Simulation summary

r2SCAN on r2SCAN+rVV10 geometries predicts that a C atom (bonded to O and Co, and to Ir of the surface) of intact adsorbed CoCp(CO)2 on (111) surface of iridium with 25% of its fcc hollows occupied by oxygen in a 2×2 superstructure (coverage 0.98 per nm²) (remark: partly dissociated, with a bond stretched by over 18%; at best metastable, as a reacted form is lower; a bond of the surface opens) has a Bader charge of C (ground state) of 0.89 e, a Bader charge of C (with the core hole, counting its charge) of 0.20 e and an adsorbate's gain of Bader electrons with the core hole (which overstates the charge transfer) of 1.04.
r2SCAN on r2SCAN+rVV10 geometries predicts that a C atom (in a molecule with no bond to the surface; bonded to H, N and C; one of 2 alike) of intact adsorbed pyrrole on silanol-terminated SiO₂ (α-cristobalite, (101) face) with 4.9 single ≡Si–OH sites per nm² (coverage 0.61 per nm²) has a Bader charge of C (ground state) of 0.36 e, a Bader charge of C (with the core hole, counting its charge) of -0.78 e and an adsorbate's gain of Bader electrons with the core hole (which overstates the charge transfer) of 0.07.